Mn-doped Σ7 (0001) twist grain boundary in hcp Ru (substitutional at a Ru site 1.1 Å from the GB plane, one solute per 1.33 nm²) was studied in DFT (r2SCAN) (remark: this method missed its lab check), where its segregation energy relative to a substitutional site in bulk Ru (negative = favorable segregation) equals -0.29 eV.